DFT results

r2SCAN predicts that SrZnGe (P-6m2) has a bulk modulus of 51 GPa.

r2SCAN gives SrPd3CuB (P6/mmm) a density of states within about 0.4 eV of the Fermi level of 0.282 states/eV per atom.

LMBJ gives thortveitite-type Sc2Ge2O7 a computed widest gap near the Fermi level of 6.099 eV and a computed gap between filled and empty levels of 6.099 eV.

r2SCAN predicts that the (111) surface of VPd3 (Pm-3m) (6.6 Å film) has a spin polarisation near the Fermi level of 56.39 % and a largest spin moment on one atom of 2.236 μB.

HSE12s predicts that a BiInSe3(010) slab (Pnma) (4.1 Å thick film) has an electron affinity of 4.2 eV.

r2SCAN+SOC predicts that a Sc5Ru4In(101) slab (P4/mmm) (9.4 Å thick film) has a work function of 3.6 eV.

r2SCAN+D3(BJ) predicts that a 2D sheet of SbSeCl (P3m1) (2L) (remark: doubtful) has an electron affinity of 4.4 eV.

HSE06 predicts that a Sb_Ga (q = 0) center (4-fold site) in Sr2Pt4Ga3Sb (P-4m2) (30 atoms per supercell) has a density of states within about 0.4 eV of the Fermi level of 0.316 states/eV per atom.